First-principles data

| Compound | Symmetry | Case | Method | Remark | Result | expt. |
|---|---|---|---|---|---|---|
| NiCrF5 | C2/c, #15 | - | r2SCAN | - | magnetic moment 0.71 Bohr magnetons per atom | - |
| AlB2P3 | P3m1, #156 | - | PBE+D3(BJ) | - | density of states within about 0.4 eV of the Fermi energy 0.299 states/eV per atom | - |
| RbN2 | I4/mmm, #139 | - | r2SCAN | - | softest optical mode frequency at q = 0 (negative if unstable) 172.7 cm⁻¹ | - |
| In4PAs3 | Pmm2, #25 | +1.2% equibiaxial strain in (001) | r2SCAN+D3(BJ) | - | computed band gap 0.21 eV | - |
| SiC | Pmm2, #25 | - | PBE | - | density of states within about 0.2 eV of the Fermi energy 0.146 states/eV per atom | - |
| cubic perovskite BaTiO3 | - | uniaxial strain ∥ [001]: +1% | PBEsol | - | computed direct gap E_g,dir 1.861 eV | unstrained BaTiO3 (Pm-3m): band gap = 3.41 eV (thermal gap from high-temperature equilibrium conductivity (above 600 C), conductivity minimum vs PO2) |
| GeSi4C4Sn | P3m1, #156 | -0.75% equibiaxial strain in (0001) | rev-vdW-DF2 | doubtful | density of states within about 0.2 eV of the Fermi energy 0.186 states/eV per atom | - |
| Sc6TiTe2 | P-62m | - | MACE-MPA-0 (machine-learned potential) | - | bulk modulus 53 GPa | - |
| La2ScInO6 | P21/c, #14 | -1.2% equibiaxial strain in (001) | vdW-DF-C09 | - | computed direct gap E_g,dir 4.380 eV | - |
| FePd | Pm-3m | - | MACE-MPA-0 (machine-learned potential) | not the ground state; without LO-TO splitting | maximum zone-center phonon frequency (no LO-TO splitting) 178 cm⁻¹ | - |
| SnReS4 | P-6m2, #187 | uniaxial strain ∥ [1-100]: +1.5% | PBE+D3(BJ) | - | average volume per atom 19.7 Å^3/atom | - |
| NbMoN2 | P-3m1, #164 | shear strain of +4.5% between the [1-100] and [0001] directions | WC | - | density of states within about 0.2 eV of the Fermi energy 0.392 states/eV per atom | - |
| Mg3Zn | Pm-3m, #221 | - | PBEsol | - | density of states within about 0.2 eV of the Fermi energy 0.409 states/eV per atom; mean Fermi speed 10.83 10⁵ m/s | - |
| Ag6ZnSn | Pmm2 | -2.4% biaxial strain in the (100) plane | PBEsol | doubtful | strain energy 11.92 meV/atom | - |
| RbYOS | Pmm2, #25 | - | MACE-MPA-0 (machine-learned potential) | without LO-TO splitting | maximum zone-center phonon frequency (no LO-TO splitting) 399 cm⁻¹ | - |
| LiY3Pd2Zn2 | R-3m | - | SevenNet-0 (machine-learned potential) | - | E_form -0.42 eV atom⁻¹ | - |